| crystal | space group | system | theory | remark | result |
|---|---|---|---|---|---|
| GaCoIrV | F-43m | Au incorporated on the Co sublattice (Au_Co), substitution level 1/8 | r2SCAN meta-GGA | - | density of states within about 0.4 eV of the Fermi energy 0.487 states/eV per atom; near-E_F spin polarization 61.88 %; total spin moment per cell 17.56 Bohr magnetons; maximum spin magnetic moment on a single atom 1.698 Bohr magnetons |
| RhNb3 | Pm-3n | - | DFT (PBEsol) | - | B_0 220 GPa |
| Ti2MnFe | Fm-3m | (110) surface, 6.2 Å film | r2SCAN meta-GGA | doubtful | mean NN distance 2.543 Å; film thickness measured between the outermost atomic centers 4.518 Å; separation of the closest pair of atoms 2.491 Å |
| LaGe3 | R-3m | - | WC | - | density of states within about 0.4 eV of the Fermi energy 0.467 states/eV per atom |